Ti3AsN (P63/mmc)
functional: DFT-HSE06
remark: doubtful: it includes the strain energy of another functional's geometry
ΔHf: -1.0 eV/atom

HgGaAlTe₃Se (P1, No. 1)
functional: DFT-PBEsol
remark: doubtful
electron effective mass m*: 0.16 m0

In₂SiSTe₂ (P3m1, No. 156)
functional: DFT-HSE06
V/N: 27 Å³/atom

InPCl₆ (P312, No. 149)
functional: BEEF-vdW
remark: without LO-TO splitting
maximum zone-center phonon frequency (no LO-TO splitting): 322 1/cm

BaTl2Se4 (Cccm)
functional: PET-OMat-S (machine-learned potential)
ΔHf: -0.7 eV/atom

Be₂Zn₂SeS₃ (Cm, No. 8)
functional: DFT-PBEsol
V/N: 17 Å³/atom

BaCaZnBiAs (Cmc2₁, No. 36)
functional: mBEEF
remark: doubtful: it includes the strain energy of another functional's geometry
ΔHf: -0.9 eV/atom

CuZnVO₄ (Cmcm, No. 63)
functional: r²SCAN+D3(BJ)
static dielectric constant κ: 16

Mg₃Zn₂Se₂Te₃ (R3m, No. 160)
functional: DFT-PBEsol
mh* (harmonic average over directions): 0.295 m0

A15 Nb3Sn (Pm-3n), -2% uniaxial strain along [111]
functional: v2-sregTM
calculated band gap: 0.0 eV
experiment: unstrained Nb3Sn (A15, Pm-3n): band gap = 0 eV (a metal, no gap)

Mg₂Pd₃Sn₂ (R3m, No. 160)
functional: WC
calculated band gap: 0.0 eV

Li₂SnPbBr₆ (Pm, No. 6)
functional: r²SCAN+rVV10
mh* (harmonic average over directions): 2.047 m0
mixing energy relative to LiSnBr₃ and LiPbBr₃ in the P21/m structure: 0.262 meV/atom

SrZn₂Ag₃ (P6/mmm, No. 191)
functional: DFT-PBEsol
remark: without LO-TO splitting
maximum zone-center phonon frequency (no LO-TO splitting): 200 1/cm

Mg4ZnSe5 (I4/m)
functional: SevenNet-l3i5 (machine-learned potential)
isotropic shear modulus μ (Hill approximation): 33.03 GPa
Hill Young's modulus EH: 85.06 GPa
single-crystal elastic constant C11: 106.5 GPa
single-crystal elastic constant C12: 46.22 GPa
single-crystal elastic constant C13: 46.95 GPa
single-crystal elastic constant C33: 107.0 GPa

Rh₂Sb (Fm3̄m, No. 225)
functional: DFT-r2SCAN
lattice parameter a: 5.994 Å
D_calc: 10.10 g cm⁻³
average distance from each atom to its closest neighbor: 2.596 Å

BaSrGa₂ (P4/mmm, No. 123)
functional: rSCAN
mean density of states in a window of roughly ±0.2 eV centred on EF: 0.557 states/eV per atom
Fermi velocity averaged over the Fermi surface: 5.890 10⁵ m/s

Ba2PdGe (Amm2)
functional: r²SCAN+SOC
mean density of states in a window of roughly ±0.2 eV centred on EF: 0.456 states/eV per atom
Fermi velocity averaged over the Fermi surface: 3.279 10⁵ m/s

HfZr₃C (Pm3̄m, No. 221)
functional: DFT-r2SCAN
remark: without LO-TO splitting
maximum zone-center phonon frequency (no LO-TO splitting): 492 1/cm

SrPdP (I4₁md, No. 109)
functional: MACE-MPA-0 (machine-learned potential)
isotropic shear modulus μ (Hill approximation): 31.32 GPa
Hill Young's modulus EH: 82.07 GPa
single-crystal elastic constant C11: 106.8 GPa
single-crystal elastic constant C12: 41.05 GPa
single-crystal elastic constant C13: 55.31 GPa
single-crystal elastic constant C33: 144.1 GPa

SrAgPO₄ (Cmcm, No. 63)
functional: DFT-r2SCAN
ΔHf: -2.4 eV/atom

FeSeS (Pmn2₁, No. 31)
functional: DFT (LDA)
mh* (harmonic average over directions): 0.730 m0

hexagonal hafnium diboride
functional: PET-MAD-S 1.6 (machine-learned potential)
ΔHf: -1.1 eV/atom
experiment: formation enthalpy = -335.98 kJ/mol (AlB2 type, 298 K)

Sc₃P₂Se (Immm, No. 71)
functional: DFT-PBEsol
mean density of states in a window of roughly ±0.2 eV centred on EF: 0.286 states/eV per atom
isotropic shear modulus μ (Hill approximation): 68.16 GPa
Hill Young's modulus EH: 166.7 GPa
Poisson's ratio (Hill): 0.223
longitudinal wave velocity of the polycrystalline aggregate: 6.821 km s⁻¹
polycrystalline shear wave velocity: 4.074 km s⁻¹

In₂Ga₂S₃Te (P3m1, No. 156)
functional: MACE-MPA-0+D3(BJ) (machine-learned potential)
isotropic shear modulus μ (Hill approximation): 20.39 GPa
Hill Young's modulus EH: 51.45 GPa
single-crystal elastic constant C11: 74.99 GPa
single-crystal elastic constant C12: 26.32 GPa
single-crystal elastic constant C13: 16.49 GPa
single-crystal elastic constant C33: 59.11 GPa

Al₄As₃Sb (Pmm2, No. 25), at 3 GPa
functional: DFT-HSE06
calculated minimum direct energy gap: 1.442 eV

AuInTeSe (P1, No. 1)
functional: r²SCAN+D4
calculated band gap: 1.1 eV

zinc-blende GaSb (F-43m), at 3 GPa
functional: B3PW91
calculated minimum direct energy gap: 1.375 eV
experiment: GaSb (sphalerite, F-43m) at ambient pressure: band gap = 0.7 eV

Ga₂O₃ (gallia) (R3̄, No. 148)
functional: DFT-PBEsol
remark: doubtful: two programs disagree under PBEsol
ne − no: -0.097

BaRh₃B₂ (P6/mmm, No. 191), -2% biaxial strain in the (0001) plane
functional: PBEsol+SOC
mean density of states in a window of roughly ±0.2 eV centred on EF: 0.414 states/eV per atom

Mg₄TeO₇ (R3, No. 146)
functional: DFT-r2SCAN
remark: doubtful
electron effective mass m*: 1.89 m0

AlPN₂ (P4̄m2, No. 115)
functional: DFT-PBEsol
D_calc: 3.381 g cm⁻³
average distance from each atom to its closest neighbor: 1.896 Å
lattice parameter a: 3.330 Å
c: 3.808 Å
mean P-site bond distance (CN = 4): 1.872 Å

AgCdIrH₆ (F4̄3m, No. 216)
functional: DFT-r2SCAN
electron effective mass m*: 0.61 m0